Calculated properties

Within DFT-r2SCAN, TaGa3 (Imm2) is found to have an unscreened Drude ħω_p of 6.54 eV, a smallest principal value of unscreened ħω_p of 5.80 eV, a lowest bulk plasmon energy of 15.30 eV, an opaque-surface solar absorptance α_sol of 40 %, a fraction of daylight transmitted by a 10-nm-thick film of 18 % and a width of the hyperbolic frequency range of 0.00 eV.